band alignment (HSE06, as a correction to r2SCAN+rVV10) run on orthorhombic cesium silver niobium sulfide Cs2AgNbS4 (Fddd), (001) face, against: InP (remark: about 0.6 eV more on a face of like energy) finished: ΔEc relative to InP (HSE06, most stable surface) = 2.18 eV
DFT (r2SCAN) run on hexagonal Zr16PbC8Te7 (P-6m2) finished: net magnetic moment μ = 0.00 μB per atom
hybrid DFT (HSE06) run on orthorhombic Sr2CaONF (Pnma) finished: calculated band gap = 2.97 eV
DFT (PBEsol) run on trigonal calcium bismuth magnesium oxide Ca2Bi2Mg2O9 (P-3c1) finished: G-modulus = 53 GPa, Young's modulus (Y) = 138 GPa